Computed values

(110)-oriented monoclinic Pt3Si surface by r2SCAN meta-GGA (remark: on (110), O next to Si, H to Pt) => energy barrier for H2O dissociation from the molecularly adsorbed state (r²SCAN) 0.58 eV, H2O dissociation barrier starting from the gas-phase molecule at the r2SCAN level 0.12 eV, E_FS(H2O dissociation, adjacent fragments, r²SCAN) -0.93 eV, TS energy for H2O bond scission calculated with the r2SCAN meta-GGA 0.115 eV
(011)-oriented monoclinic Zr2Ni6Cu surface (No. 12), treated as non-magnetic by r2SCAN meta-GGA => electron work function 4.20 eV
orthorhombic La2AlTe (No. 63) by r2SCAN meta-GGA => energy cost of the most favourable interchange of two atoms of different species 1.00 eV
Ti3B2 (P4/mbm) by r2SCAN meta-GGA => magnetic moment 0.00 μB/atom